| Compound | Symmetry | System | Theory | Remark | Isotropic ⁶⁷Zn hyperfine coupling a [MHz] | Axial ⁶⁷Zn hyperfine coupling b (A∥ = a + 2b) [MHz] |
|---|---|---|---|---|---|---|
| InGaZnO4 | P2/m | W on In's site next to Zn on Ga's site, Ga and Zn ordered in rows, charge 0, spin 1, on the In site with 6 O at a mean 2.19 Å, about Cs symmetry, nucleus: Zn with 4 O at 1.97 to 2.07 Å, part of the defect, 3.62 Å from the atom with the most spin | DD-PBE0 on HSE06 geometries | sensitive to the k-mesh; the isotropic part lacks core polarization | 2.06 | 0.15 |
| wurtzite ZnO | P63mc | Ag on Zn's site next to Sn on Zn's site, charge +2, spin 1/2, about C1 symmetry, nucleus: Zn with 4 O at 1.94 to 2.00 Å, 3.05 Å from the atom with the most spin | r2SCAN on HSE06 geometries | the isotropic part lacks core polarization | -10.5 | -1.90 |